DFT results

r²SCAN ΔSCF on r²SCAN+rVV10 geometries gives a C atom (bonded to H and 2 C; one of 3 alike) of intact adsorbed pyridine on amorphous HfO2 with 6.7 F atoms/nm² (coverage 0.84 × 10¹⁴ cm⁻²) (remark: not checked against measurements; one small patch, and a learned potential made the glass; the surface is metastable, as it has a lower form) a core-level C 1s binding-energy shift (relative to C bonded to H and 2 C in gaseous pyridine, 1.39 and 1.39 Å from its heavy neighbours) of 0.20 eV, an initial-state part of the C 1s shift (relative to C bonded to H and 2 C in gaseous pyridine, 1.39 and 1.39 Å from its heavy neighbours) of 1.35 eV and a final-state (screening) part of the C 1s shift (relative to C bonded to H and 2 C in gaseous pyridine, 1.39 and 1.39 Å from its heavy neighbours) of -1.15 eV. PBEsol on HSE06 geometries gives interstitial N in β-Si3N4 (P63/m) (charge +2, spin 1/2, about Cs symmetry, nucleus: Si with 4 N at 1.67 to 1.94 Å, 2.68 Å from the atom with the most spin) (remark: the isotropic part lacks core polarization) an isotropic ²⁹Si hyperfine parameter A_iso of -46.7 MHz and an anisotropic part b of the silicon-29 hyperfine interaction (where A∥ = a + 2b) of -6.91 MHz. DFT-HSE06 predicts that a V_O + NH complex near the a-HfO2/a-In2O3 interface (0.6 angstroms inside the In2O3 (amorphous) from interface 1) (remark: one site in one model; the glass itself may hold the carrier; the passivant doesn't stay bonded at the defect; includes a wider rearrangement of the stack; this method missed its lab check) has an Et − Ev (+4/+2), a-In2O3 of 1.50 eV. r²SCAN-D4//ωB97X-D3(BJ) predicts that the gas-phase dissociative ionization e⁻ + W(SiMe3)F5 → W(SiMe3)F4 + F⁺ + 2 e⁻ (remark: not checked against measurements) has a minimum energy thermochemically required for the reaction at 0 K of 22.10 eV.